First-principles data

DFT-r2SCAN run on double perovskite Sr2CaIrO6 finished: ∂Eg/∂p = -8.2 meV/GPa, computed volumetric deformation potential of the energy gap = 1.02 eV, computed direct band gap deformation potential ∂Eg,dir/∂ln V = 0.88 eV, volume scaling exponent of the magnetic moment = 0.12, bulk modulus = 125 GPa
DFT-r2SCAN run on CaPdSn4 intermetallic in Cmmm, orthorhombic finished: average QTAIM charge of Ca = 1.36 e, average QTAIM charge of Pd = -0.74 e, average QTAIM charge of Sn = -0.15 e